First-principles data

We ran one-shot HSE06 on r²SCAN+rVV10 orbitals and geometries on a free-standing (101) film of 6 cation layers cut from tetragonal (P42/nmc) HfO2 (indexed on a 3.6 × 3.6 × 5.2 Å cell, bare, doped with 1 Ti for Hf per 45 Å² cell, dopants in the outermost cation layer) (remark: not checked against measurements; includes the doped film's leaving its phase) and found that its ΔE_sol (host + rutile TiO2 → doped host + monoclinic HfO2) is -1.036 eV per Ti. We ran r²SCAN+rVV10 on a polar o-phase (Pca21) ZrO2 (001) film with 6 layers of metal ions and vacuum on both sides (polar c axis, 1×2 cell, 2 OH⁻ on the P+ face, 2 H⁺ on the P− face and 1 Ti_Zr per 53 Å², Ti in the P− surface cation layer) (remark: not checked against measurements) and found that its ΔE_sol (host + rutile TiO2 → doped host + monoclinic ZrO2) is -0.308 eV per Ti.